Computed values

## AgCrSSe (R3m), Sb-for-Se substitution (Sb_Se), substituted fraction x = 1/7
PET-OMat-S (machine-learned potential) results
substitution energy: 1.45 eV